First-principles data

[DFT-LDA] As2S3 (space group P2_1/c, #14), isolated sheet, 2-layer: E_vac − E_CBM = 4.28 eV
[r2SCAN meta-GGA] Ag2CO3 (space group P21/m), (001) surface, 9.8 Å film: E_vac − E_CBM = 4.98 eV
[PBE+D3(BJ)] rhombohedral Bi2Se3 (space group R-3m, #166), isolated sheet, 1 ML: E_vac − E_CBM = 5.01 eV
[DFT (PBEsol)] PbCl2 (space group Fm-3m, #225), (110) facet, 4.9 Å slab: E_vac − E_CBM = 3.26 eV
[DFT (PBE)] Ga2AlP2As (space group Cm, #8), (010) facet, 3.9 Å slab: E_vac − E_CBM = 3.71 eV
[r2SCAN+D3(BJ)] Pt4SeS7 (space group P3m1, #156), isolated sheet, 2-layer (remark: doubtful): E_vac − E_CBM = 4.96 eV
[HSE06@PBE] rock-salt AgBr, (001) facet, 14.6 Å slab: E_vac − E_CBM = 4.32 eV [expt.: AgBr (Fm-3m): electron affinity 3.5 eV]
[r2SCAN0] YPaO4 (space group I4_1/amd, #141), (110) facet, 3.8 Å slab: E_vac − E_CBM = 1.14 eV